Within r2SCAN+rVV10, orthorhombic Sr3AlAs3 in Pnma is found to have a distance between the nearest aluminum and arsenic atoms of 2.50 Å and a distance between the nearest strontium and arsenic atoms of 3.03 Å. monoclinic K2BiCrSe4 in P2/m was studied in r2SCAN+rVV10, where its distance between the nearest chromium and selenium atoms equals 2.62 Å, its distance between the nearest bismuth and selenium atoms equals 2.90 Å and its distance between the nearest potassium and selenium atoms equals 3.15 Å. Within r2SCAN, orthorhombic Sm3Cu4Ge4 in Immm is found to have a dNN(Cu–Cu) of 2.48 Å, a distance between the nearest copper and germanium atoms of 2.49 Å and a distance between the nearest samarium and germanium atoms of 2.97 Å. Within r2SCAN, rhombohedral Ca3Y5S8 in R-3m is found to have a distance between the nearest yttrium and sulfur atoms of 2.77 Å and a distance between the nearest calcium and sulfur atoms of 2.80 Å. monoclinic Pb(NH3)2F2 in C2/m was studied in r2SCAN+rVV10, where its distance between the nearest nitrogen and hydrogen atoms equals 1.02 Å, its distance between the nearest hydrogen and fluorine atoms equals 1.90 Å and its distance between the nearest lead and fluorine atoms equals 2.45 Å. Within r2SCAN, hexagonal Y2Fe17 in P6_3/mmc is found to have a dNN(Fe–Fe) of 2.37 Å and a distance between the nearest yttrium and iron atoms of 2.94 Å. orthorhombic CaCuScS3 in Pnma was studied in r2SCAN, where its distance between the nearest copper and sulfur atoms equals 2.25 Å, its distance between the nearest scandium and sulfur atoms equals 2.52 Å and its distance between the nearest calcium and sulfur atoms equals 2.84 Å. Within r2SCAN+rVV10, triclinic C20H20N2O8Zn in P-1 is found to have a distance between the nearest hydrogen and oxygen atoms of 0.98 Å, a distance between the nearest hydrogen and carbon atoms of 1.08 Å, a distance between the nearest carbon and oxygen atoms of 1.24 Å, a distance between the nearest nitrogen and carbon atoms of 1.34 Å, a dNN(C–C) of 1.38 Å and a distance between the nearest zinc and oxygen atoms of 2.10 Å. Within r2SCAN, orthorhombic Ca3Ir2Si3 in Cmcm is found to have a distance between the nearest iridium and silicon atoms of 2.39 Å, a distance between the nearest calcium and silicon atoms of 3.00 Å and a distance between the nearest calcium and iridium atoms of 3.07 Å. tetragonal La2Ni3RhSi4 in P-4m2 was studied in r2SCAN, where its distance between the nearest nickel and silicon atoms equals 2.36 Å, its distance between the nearest rhodium and silicon atoms equals 2.40 Å and its distance between the nearest lanthanum and nickel atoms equals 3.12 Å. triclinic IBr3Cl in P1 was studied in r2SCAN+rVV10, where its dNN(Br–Br) equals 2.39 Å, its distance between the nearest iodine and chlorine atoms equals 2.51 Å and its distance between the nearest iodine and bromine atoms equals 2.65 Å. Within r2SCAN+rVV10, monoclinic FePdTe4 in P2/m is found to have a distance between the nearest iron and tellurium atoms of 2.64 Å and a distance between the nearest palladium and tellurium atoms of 2.70 Å. Mn2CoSb in Imm2 was studied in r2SCAN, where its distance between the nearest manganese and cobalt atoms equals 2.69 Å, its distance between the nearest cobalt and antimony atoms equals 2.75 Å and its dNN(Mn–Mn) equals 2.75 Å. Within r2SCAN, monoclinic Ce6O5N in C2/m is found to have a distance between the nearest cerium and nitrogen atoms of 2.49 Å and a distance between the nearest cerium and oxygen atoms of 2.50 Å. monoclinic ZnCrO3 in C2/c was studied in r2SCAN+U, where its distance between the nearest chromium and oxygen atoms equals 1.79 Å and its distance between the nearest zinc and oxygen atoms equals 1.93 Å. Within r2SCAN+rVV10, monoclinic LiBa2NpS6 in C2/m is found to have a distance between the nearest lithium and sulfur atoms of 2.47 Å, a distance between the nearest neptunium and sulfur atoms of 2.50 Å and a distance between the nearest barium and sulfur atoms of 3.29 Å. monoclinic KCoMn2Br8 in P2/m was studied in r2SCAN+U+rVV10, where its distance between the nearest manganese and bromine atoms equals 2.56 Å, its distance between the nearest cobalt and bromine atoms equals 2.61 Å and its distance between the nearest potassium and bromine atoms equals 3.04 Å. monoclinic LaYRu2Si4 in Pm was studied in r2SCAN, where its distance between the nearest ruthenium and silicon atoms equals 2.35 Å, its distance between the nearest yttrium and silicon atoms equals 2.93 Å and its distance between the nearest lanthanum and silicon atoms equals 3.04 Å. monoclinic Na2ThGeS4 in P2/m was studied in r2SCAN, where its distance between the nearest thorium and sulfur atoms equals 2.75 Å, its distance between the nearest germanium and sulfur atoms equals 2.76 Å and its distance between the nearest sodium and sulfur atoms equals 2.92 Å. Within r2SCAN, orthorhombic Ag2(NO3)Br in Pnma is found to have a distance between the nearest nitrogen and oxygen atoms of 1.25 Å, a distance between the nearest silver and oxygen atoms of 2.63 Å and a distance between the nearest silver and bromine atoms of 2.67 Å. orthorhombic Li3CuCl6 in Cmc2_1 was studied in r2SCAN, where its distance between the nearest copper and chlorine atoms equals 2.15 Å and its distance between the nearest lithium and chlorine atoms equals 2.42 Å. monoclinic ScV2O6 in Cm was studied in r2SCAN+U, where its distance between the nearest vanadium and oxygen atoms equals 1.64 Å and its distance between the nearest scandium and oxygen atoms equals 2.05 Å. Within r2SCAN, tetragonal PdAu2Zn3 in P4/mmm is found to have a distance between the nearest palladium and zinc atoms of 2.62 Å and a distance between the nearest gold and zinc atoms of 2.73 Å. Within r2SCAN, tetragonal Sc2ZrAlO in P4/mmm is found to have a distance between the nearest scandium and oxygen atoms of 2.15 Å, a distance between the nearest zirconium and oxygen atoms of 2.29 Å and a distance between the nearest zirconium and aluminum atoms of 3.03 Å. Fe3RhPd4 in Pmma was studied in r2SCAN, where its distance between the nearest iron and palladium atoms equals 2.64 Å, its distance between the nearest iron and rhodium atoms equals 2.66 Å, its dNN(Pd–Pd) equals 2.67 Å and its dNN(Fe–Fe) equals 2.69 Å. Within r2SCAN, monoclinic Ca3Pt2Si4 in C2/m is found to have a distance between the nearest platinum and silicon atoms of 2.32 Å and a distance between the nearest calcium and silicon atoms of 3.17 Å. orthorhombic TiPt2Al2 in Pmmn was studied in r2SCAN, where its distance between the nearest platinum and aluminum atoms equals 2.55 Å and its distance between the nearest titanium and platinum atoms equals 2.55 Å. tetragonal TiNi5Ga2 in I4/mmm was studied in r2SCAN, where its distance between the nearest nickel and gallium atoms equals 2.48 Å, its dNN(Ni–Ni) equals 2.53 Å and its distance between the nearest titanium and nickel atoms equals 2.53 Å. Within r2SCAN, tetragonal Cs4CaF5 in I4/m is found to have a distance between the nearest calcium and fluorine atoms of 2.25 Å and a distance between the nearest cesium and fluorine atoms of 3.05 Å. Within r2SCAN+rVV10, orthorhombic CH4N4O2 in Fdd2 is found to have a distance between the nearest hydrogen and nitrogen atoms of 1.01 Å, a distance between the nearest oxygen and nitrogen atoms of 1.24 Å, a distance between the nearest carbon and nitrogen atoms of 1.33 Å and a dNN(N–N) of 1.33 Å. monoclinic KNaCuP2O7 in P2_1/c was studied in r2SCAN+U, where its distance between the nearest phosphorus and oxygen atoms equals 1.49 Å, its distance between the nearest copper and oxygen atoms equals 1.94 Å, its distance between the nearest sodium and oxygen atoms equals 2.27 Å and its distance between the nearest potassium and oxygen atoms equals 2.70 Å. orthorhombic ScCo5P2 in Immm was studied in r2SCAN, where its distance between the nearest cobalt and phosphorus atoms equals 2.15 Å and its distance between the nearest scandium and phosphorus atoms equals 2.75 Å.